Simulation summary

Within the RPA on two polymorphs (on r2SCAN's orbitals), HfO2 (space group Pca21) is found to have an energy above the other structure by the RPA of 18 meV per atom. Within the RPA on two polymorphs (on r2SCAN's orbitals), RhTe (space group P63/mmc) is found to have an energy above the other structure by the RPA of 53 meV per atom. Within the RPA on two polymorphs (on r2SCAN's orbitals), cubic RhSi (space group P213) is found to have an energy above the other structure by the RPA of 36 meV per atom. Within the RPA on two polymorphs (on r2SCAN's orbitals), Heusler Ni2ZrGa (space group Fm-3m) is found to have an energy above the other structure by the RPA of 46 meV per atom. WAl2 (space group P6422) was studied in the RPA on two polymorphs (on r2SCAN's orbitals), where its energy above the other structure by the RPA equals 92 meV per atom. Within the RPA on two polymorphs (on r2SCAN's orbitals), Al2GeO5 (space group Pnnm) is found to have an energy above the other structure by the RPA of 21 meV per atom. B20 NiSi (space group P213) was studied in the RPA on two polymorphs (on r2SCAN's orbitals), where its energy above the other structure by the RPA equals 122 meV per atom. wolframite-type ScNbO4 (space group P2/c) was studied in the RPA on two polymorphs (on r2SCAN's orbitals), where its energy above the other structure by the RPA equals -34 meV per atom.